First-principles data

clean Mo(110), surface Mo atom (bonded to 2 H and 10 Mo; level with the adsorbate-free surface's top heavy atom) beside reacted SiH3 (split into SiH (on Mo) and 2 × H (on Mo)), 0.89 nm⁻² coverage; r2SCAN ΔSCF on r2SCAN+rVV10 geometries (remark: its lab check passed, but had no case like this; other products may be lower); core-level Mo 3d5/2 binding energy (from the Fermi level, calibrated to one measured line) 227.83 eV; core-level Mo 3d5/2 binding-energy shift (relative to the substrate's own line) -0.06 eV; initial-state part of the Mo 3d5/2 shift (relative to the substrate's own line) 0.04 eV; final-state (screening) part of the Mo 3d5/2 shift (relative to the substrate's own line) -0.10 eV